DFT-r2SCAN run on SnCdSe2 [P4/mmm], on the lattice of SnGeSe2 finished: nearest-neighbor distance averaged over all atoms = 2.915 Å, ⟨d⟩ from the Cd site to its 6 NNs = 2.916 Å
DFT-HSE06 run on RbPbCl3 [R-3], +1.6% biaxial strain in the (11-20) plane, other dimensions held finished: nearest-neighbor distance averaged over all atoms = 2.912 Å, shortest Rb–neighbor distance in the first coordination shell = 3.299 Å, longest Rb–X distance (X = first-shell neighbor) = 3.432 Å
DFT-r2SCAN run on GeSi12C [R3m], +1.5% (0001) biaxial strain, out-of-plane dimension fixed finished: nearest-neighbor distance averaged over all atoms = 2.283 Å, shortest Si–neighbor distance in the first coordination shell = 1.914 Å, longest Si–X distance (X = first-shell neighbor) = 2.409 Å
DFT-r2SCAN run on InAl3PSb3 [R3m], on the lattice of GaAl3PSb3 finished: nearest-neighbor distance averaged over all atoms = 2.542 Å, ⟨d⟩ from the In site to its 4 NNs = 2.629 Å
DFT-r2SCAN run on Al5NAs2Bi2 [R3m], at the lattice parameters of Al5NAs2Sb2 finished: nearest-neighbor distance averaged over all atoms = 2.331 Å, ⟨d⟩ from the Bi site to its 4 NNs = 2.622 Å
DFT-r2SCAN run on In7P5As2 [I-4m2], +4.5% (100) biaxial strain, out-of-plane dimension fixed finished: nearest-neighbor distance averaged over all atoms = 2.638 Å, shortest P–neighbor distance in the first coordination shell = 2.621 Å, longest P–X distance (X = first-shell neighbor) = 2.667 Å
DFT-r2SCAN run on Hf3Nb3Ru4Ir2 [P4/mmm], on the lattice of Hf3Zr3Ru4Ir2 finished: nearest-neighbor distance averaged over all atoms = 2.815 Å, ⟨d⟩ from the Nb site to its 8 NNs = 2.820 Å
HSE06+D3 run on AlYCl6 [C2], +2% (001) biaxial strain, out-of-plane dimension fixed finished: nearest-neighbor distance averaged over all atoms = 2.378 Å, shortest Cl–neighbor distance in the first coordination shell = 2.331 Å, longest Cl–X distance (X = first-shell neighbor) = 2.659 Å
DFT-PBEsol run on PtFe7 [Cmmm], at the lattice parameters of Fe7Ni finished: nearest-neighbor distance averaged over all atoms = 2.369 Å, ⟨d⟩ from the Pt site to its 8 NNs = 2.493 Å
DFT-HSE06 run on BiGa2Ir4Nb4Sb [I-4], strained +6.75% in shear between [110] and [001] finished: nearest-neighbor distance averaged over all atoms = 2.567 Å, shortest Nb–neighbor distance in the first coordination shell = 2.505 Å, longest Nb–X distance (X = first-shell neighbor) = 3.133 Å
DFT-r2SCAN run on Cu3Bi3Te5Se [Cm] finished: nearest-neighbor distance averaged over all atoms = 2.692 Å, c-axis lattice parameter = 7.322 Å, interaxial angle β in the conventional cell = 93.69 deg, ⟨d⟩ from the Cu site to its 6 NNs = 2.907 Å
DFT-r2SCAN run on Zn5Pd2Ba [Immm], at the lattice parameters of BaPd2Al5 finished: nearest-neighbor distance averaged over all atoms = 2.636 Å, mean distance between the Zn site and its first-shell neighbors = 2.831 Å
DFT-PBEsol run on GaCo2Ge [Fm-3m], +2.25% [111] uniaxial strain, lateral dimensions fixed finished: nearest-neighbor distance averaged over all atoms = 2.480 Å, shortest Co–neighbor distance in the first coordination shell = 2.479 Å, longest Co–X distance (X = first-shell neighbor) = 2.537 Å
DFT-r2SCAN run on TaTi4Si5 [P4/mmm], at the lattice parameters of Ti4TaAl5 finished: nearest-neighbor distance averaged over all atoms = 2.813 Å, ⟨d⟩ from the Si site to its 12 NNs = 2.839 Å
DFT-r2SCAN run on SnWCa4O8 [P4/mmm], at the lattice parameters of Sr4WSnO8 finished: nearest-neighbor distance averaged over all atoms = 2.128 Å, mean distance between the Ca site and its first-shell neighbors = 2.323 Å
DFT-HSE06 run on Li4BaAs2 [R-3m], at the lattice parameters of BaLi4Sb2 finished: nearest-neighbor distance averaged over all atoms = 2.866 Å, ⟨d⟩ from the As site to its 7 NNs = 2.877 Å
DFT-r2SCAN run on SrCa3Cu4 [P3m1], +2% uniaxial strain along [1-100], other dimensions held finished: nearest-neighbor distance averaged over all atoms = 2.752 Å, shortest Sr–neighbor distance in the first coordination shell = 3.184 Å, longest Sr–X distance (X = first-shell neighbor) = 3.222 Å
DFT-PBEsol run on Cu3NbV2 [P4/mmm], at the lattice parameters of V2NbIr3 finished: nearest-neighbor distance averaged over all atoms = 2.654 Å, ⟨d⟩ from the Cu site to its 12 NNs = 2.716 Å
DFT-r2SCAN run on RhSn2 [Cmce], +2% biaxial strain in the (010) plane, other dimensions held finished: nearest-neighbor distance averaged over all atoms = 2.793 Å, shortest Rh–neighbor distance in the first coordination shell = 2.792 Å, longest Rh–X distance (X = first-shell neighbor) = 2.957 Å
DFT-PBEsol run on SnZr2 [P6_3/mmc], at the lattice parameters of Ti2Sn finished: nearest-neighbor distance averaged over all atoms = 2.734 Å, mean distance between the Zr site and its first-shell neighbors = 2.964 Å
DFT-r2SCAN run on PdNi2In [P4/mmm], +2% biaxial strain in the (001) plane, other dimensions held finished: nearest-neighbor distance averaged over all atoms = 2.717 Å, shortest In–neighbor distance in the first coordination shell = 2.717 Å, longest In–X distance (X = first-shell neighbor) = 2.773 Å
DFT-PBEsol run on HgAgF5 [C2/m], at the lattice parameters of CuHgF5 finished: nearest-neighbor distance averaged over all atoms = 2.031 Å, ⟨d⟩ from the Ag site to its 6 NNs = 2.021 Å
rVV10 run on Re2V2S3Te5 [P3m1], at the lattice parameters of Mo2Re2S3Te5 finished: nearest-neighbor distance averaged over all atoms = 2.602 Å, ⟨d⟩ from the V site to its 6 NNs = 2.637 Å
HSE06+D3 run on C10H8N6 [P2_1/c], strained +3.38% in shear between [100] and [010] finished: nearest-neighbor distance averaged over all atoms = 1.158 Å, shortest C–neighbor distance in the first coordination shell = 1.076 Å, longest C–X distance (X = first-shell neighbor) = 1.445 Å
DFT-PBEsol run on Cs2LiCrBr6 [P-3m1], spins up-up-down finished: nearest-neighbor distance averaged over all atoms = 2.761 Å
DFT-PBEsol run on Sn6CuPt [R-3], at the lattice parameters of PtAgSn6 finished: nearest-neighbor distance averaged over all atoms = 2.688 Å, ⟨d⟩ from the Cu site to its 6 NNs = 2.687 Å
DFT-r2SCAN run on Ti2TaAl3 [Cmmm], -3.6% uniaxial strain along [100], other dimensions held finished: nearest-neighbor distance averaged over all atoms = 2.760 Å, shortest Ta–neighbor distance in the first coordination shell = 2.764 Å, longest Ta–X distance (X = first-shell neighbor) = 2.856 Å
DFT-PBEsol run on HfZr2TiO8 [C222], +3% biaxial strain in the (010) plane, other dimensions held finished: nearest-neighbor distance averaged over all atoms = 2.048 Å, shortest O–neighbor distance in the first coordination shell = 2.020 Å, longest O–X distance (X = first-shell neighbor) = 2.166 Å
DFT-r2SCAN run on Zn8AlGa [C2/m], -1.5% biaxial strain in the (001) plane, other dimensions held finished: nearest-neighbor distance averaged over all atoms = 2.630 Å, shortest Zn–neighbor distance in the first coordination shell = 2.604 Å, longest Zn–X distance (X = first-shell neighbor) = 2.811 Å
DFT-r2SCAN run on NiFeCu2Zr8 [P422], strained +5.4% in shear between [001] and [110] finished: nearest-neighbor distance averaged over all atoms = 2.689 Å, shortest Zr–neighbor distance in the first coordination shell = 2.679 Å, longest Zr–X distance (X = first-shell neighbor) = 3.507 Å
DFT-r2SCAN run on Nb3B4 [Immm], +3.6% [100] uniaxial strain, lateral dimensions fixed finished: nearest-neighbor distance averaged over all atoms = 2.090 Å, shortest B–neighbor distance in the first coordination shell = 1.801 Å, longest B–X distance (X = first-shell neighbor) = 1.897 Å
DFT-r2SCAN run on Ir2BaBAs [I4mm], strained +1.8% in shear between [110] and [001] finished: nearest-neighbor distance averaged over all atoms = 2.433 Å, shortest As–neighbor distance in the first coordination shell = 2.452 Å, longest As–X distance (X = first-shell neighbor) = 2.457 Å